ZnSnO2 [Pmm2], at 4 GPa | PBE0@PBE | calculated smallest direct gap: 2.566 eV
ordered W0.5Mo0.5N [Pmm2, orthorhombic] | PET-OMat-S (machine-learned potential) | lowest optical phonon at the zone centre (negative if imaginary): 124.0 cm⁻¹